Calculations on β-Al0.25Ga1.75O3/β-Al1.5Ga0.5O3 on β-Al1.5Ga0.5O3(010) with a dielectric-dependent hybrid + SOC yield a barrier height for electrons going from β-Al0.25Ga1.75O3 to β-Al1.5Ga0.5O3 of 1.34 eV, a calculated Eg(β-Al0.25Ga1.75O3) of 5.53 eV and a calculated Eg(β-Al1.5Ga0.5O3) of 7.06 eV.